- CaBe₂N₂ in I4/mcm: r2SCAN meta-GGA rms displacement of Ca along c at 298 K 0.081 Å, r.m.s. amplitude of thermal vibration of Ca transverse to the c-axis at T = 298 K 0.082 Å, rms displacement of Be along c at 298 K 0.095 Å, r.m.s. amplitude of thermal vibration of Be transverse to the c-axis at T = 298 K 0.065 Å, rms displacement of N along c at 298 K 0.111 Å, r.m.s. amplitude of thermal vibration of N transverse to the c-axis at T = 298 K 0.063 Å
- HfPd₅Si in P4/mmm: r2SCAN meta-GGA rms displacement of Hf along c at 298 K 0.069 Å, r.m.s. amplitude of thermal vibration of Hf transverse to the c-axis at T = 298 K 0.066 Å, rms displacement of Pd along c at 298 K 0.066 Å, r.m.s. amplitude of thermal vibration of Pd transverse to the c-axis at T = 298 K 0.068 Å, rms displacement of Si along c at 298 K 0.072 Å, r.m.s. amplitude of thermal vibration of Si transverse to the c-axis at T = 298 K 0.069 Å
- Ba₃Ca₃As₄P₂ in P-62m: r²SCAN+rVV10 rms displacement of P along c at 298 K 0.104 Å, r.m.s. amplitude of thermal vibration of P transverse to the c-axis at T = 298 K 0.112 Å
- Ca₂ZnBiAs in P2₁/m: r²SCAN+rVV10 rms vibrational amplitude of Ca in the a direction at 298 K 0.144 Å, rms displacement of Ca along the b axis at 298 K 0.112 Å, rms displacement of Ca along c at 298 K 0.119 Å, rms vibrational amplitude of Zn in the a direction at 298 K 0.120 Å, rms displacement of Zn along the b axis at 298 K 0.122 Å, rms displacement of Zn along c at 298 K 0.157 Å
- CuZn₂F₈ in C2/m: r2SCAN meta-GGA rms vibrational amplitude of Cu in the a direction at 298 K 0.087 Å, rms displacement of Cu along the b axis at 298 K 0.072 Å, rms displacement of Cu along c at 298 K 0.097 Å, rms vibrational amplitude of Zn in the a direction at 298 K 0.093 Å, rms displacement of Zn along the b axis at 298 K 0.082 Å, rms displacement of Zn along c at 298 K 0.126 Å
- Pd₂Si in Pnma: r2SCAN meta-GGA rms vibrational amplitude of Pd in the a direction at 298 K 0.086 Å, rms displacement of Pd along the b axis at 298 K 0.081 Å, rms displacement of Pd along c at 298 K 0.081 Å, rms vibrational amplitude of Si in the a direction at 298 K 0.084 Å, rms displacement of Si along the b axis at 298 K 0.085 Å, rms displacement of Si along c at 298 K 0.076 Å
- FeNi5 in Cmmm: r2SCAN meta-GGA rms vibrational amplitude of Fe in the a direction at 298 K 0.063 Å, rms displacement of Fe along the b axis at 298 K 0.066 Å, rms displacement of Fe along c at 298 K 0.064 Å, rms vibrational amplitude of Ni in the a direction at 298 K 0.064 Å, rms displacement of Ni along the b axis at 298 K 0.064 Å, rms displacement of Ni along c at 298 K 0.064 Å
- BaGd2O4 in Pnma: r2SCAN meta-GGA rms vibrational amplitude of O in the a direction at 298 K 0.090 Å, rms displacement of O along the b axis at 298 K 0.081 Å, rms displacement of O along c at 298 K 0.088 Å
- NbFeAs in Pnma: r2SCAN meta-GGA rms vibrational amplitude of Nb in the a direction at 298 K 0.072 Å, rms displacement of Nb along the b axis at 298 K 0.076 Å, rms displacement of Nb along c at 298 K 0.071 Å, rms vibrational amplitude of Fe in the a direction at 298 K 0.076 Å, rms displacement of Fe along the b axis at 298 K 0.090 Å, rms displacement of Fe along c at 298 K 0.074 Å
- BiNi₂FeO₆ in R3: r²SCAN+U rms displacement of O along c at 298 K 0.077 Å, r.m.s. amplitude of thermal vibration of O transverse to the c-axis at T = 298 K 0.071 Å
- CaMg2AsP in P3m1: r2SCAN meta-GGA rms displacement of P along c at 298 K 0.085 Å, r.m.s. amplitude of thermal vibration of P transverse to the c-axis at T = 298 K 0.083 Å
- Ba4HfS6 in R-3c: r²SCAN+rVV10 rms displacement of Ba along c at 298 K 0.098 Å, r.m.s. amplitude of thermal vibration of Ba transverse to the c-axis at T = 298 K 0.103 Å, rms displacement of Hf along c at 298 K 0.076 Å, r.m.s. amplitude of thermal vibration of Hf transverse to the c-axis at T = 298 K 0.086 Å, rms displacement of S along c at 298 K 0.094 Å, r.m.s. amplitude of thermal vibration of S transverse to the c-axis at T = 298 K 0.100 Å
- Ag₃Bi₃MnSe₈ in R-3m: r²SCAN+rVV10 rms displacement of Se along c at 298 K 0.119 Å, r.m.s. amplitude of thermal vibration of Se transverse to the c-axis at T = 298 K 0.128 Å
- NaPdPS₄ in I4/mcm: r2SCAN meta-GGA rms displacement of S along c at 298 K 0.104 Å, r.m.s. amplitude of thermal vibration of S transverse to the c-axis at T = 298 K 0.155 Å
- CaYCuTe₃ in P2₁/m: r²SCAN+rVV10 rms vibrational amplitude of Cu in the a direction at 298 K 0.154 Å, rms displacement of Cu along the b axis at 298 K 0.148 Å, rms displacement of Cu along c at 298 K 0.138 Å, rms vibrational amplitude of Te in the a direction at 298 K 0.113 Å, rms displacement of Te along the b axis at 298 K 0.099 Å, rms displacement of Te along c at 298 K 0.109 Å
- RbY(SeO₃)₂ in Pnma: r2SCAN meta-GGA rms vibrational amplitude of Rb in the a direction at 298 K 0.132 Å, rms displacement of Rb along the b axis at 298 K 0.119 Å, rms displacement of Rb along c at 298 K 0.149 Å, rms vibrational amplitude of Y in the a direction at 298 K 0.113 Å, rms displacement of Y along the b axis at 298 K 0.085 Å, rms displacement of Y along c at 298 K 0.109 Å
- BeCdSi₂As₄ in I-4: r2SCAN meta-GGA rms displacement of Be along c at 298 K 0.101 Å, r.m.s. amplitude of thermal vibration of Be transverse to the c-axis at T = 298 K 0.103 Å, rms displacement of Cd along c at 298 K 0.107 Å, r.m.s. amplitude of thermal vibration of Cd transverse to the c-axis at T = 298 K 0.103 Å, rms displacement of Si along c at 298 K 0.081 Å, r.m.s. amplitude of thermal vibration of Si transverse to the c-axis at T = 298 K 0.084 Å
- Rb2UO2Cl4·2H2O in P-1: r2SCAN meta-GGA rms vibrational amplitude of O in the a direction at 298 K 0.202 Å, rms displacement of O along the b axis at 298 K 0.219 Å, rms displacement of O along c at 298 K 0.195 Å, rms vibrational amplitude of H in the a direction at 298 K 0.308 Å, rms displacement of H along the b axis at 298 K 0.293 Å, rms displacement of H along c at 298 K 0.282 Å
- MnB₂S₄O₁₆ in P2₁/c: r²SCAN+U rms vibrational amplitude of Mn in the a direction at 298 K 0.113 Å, rms displacement of Mn along the b axis at 298 K 0.106 Å, rms displacement of Mn along c at 298 K 0.100 Å, rms vibrational amplitude of B in the a direction at 298 K 0.108 Å, rms displacement of B along the b axis at 298 K 0.098 Å, rms displacement of B along c at 298 K 0.120 Å
- defect chalcopyrite CdGa₂Te₄: r²SCAN+rVV10 rms displacement of Cd along c at 298 K 0.140 Å, r.m.s. amplitude of thermal vibration of Cd transverse to the c-axis at T = 298 K 0.131 Å, rms displacement of Ga along c at 298 K 0.113 Å, r.m.s. amplitude of thermal vibration of Ga transverse to the c-axis at T = 298 K 0.122 Å, rms displacement of Te along c at 298 K 0.115 Å, r.m.s. amplitude of thermal vibration of Te transverse to the c-axis at T = 298 K 0.117 Å
- SrTi4(AsO4)6 in R-3: r2SCAN meta-GGA rms displacement of O along c at 298 K 0.117 Å, r.m.s. amplitude of thermal vibration of O transverse to the c-axis at T = 298 K 0.113 Å
- Sr₄PtTi₃O₁₂ in P4/m: r2SCAN meta-GGA rms displacement of O along c at 298 K 0.093 Å, r.m.s. amplitude of thermal vibration of O transverse to the c-axis at T = 298 K 0.089 Å
- BaIr₂P₂ in I4/mmm: r2SCAN meta-GGA rms displacement of Ba along c at 298 K 0.101 Å, r.m.s. amplitude of thermal vibration of Ba transverse to the c-axis at T = 298 K 0.101 Å, rms displacement of Ir along c at 298 K 0.095 Å, r.m.s. amplitude of thermal vibration of Ir transverse to the c-axis at T = 298 K 0.058 Å, rms displacement of P along c at 298 K 0.084 Å, r.m.s. amplitude of thermal vibration of P transverse to the c-axis at T = 298 K 0.074 Å
- NaFePO₄ in Pnma: r²SCAN+U rms vibrational amplitude of P in the a direction at 298 K 0.065 Å, rms displacement of P along the b axis at 298 K 0.076 Å, rms displacement of P along c at 298 K 0.066 Å, rms vibrational amplitude of O in the a direction at 298 K 0.099 Å, rms displacement of O along the b axis at 298 K 0.095 Å, rms displacement of O along c at 298 K 0.094 Å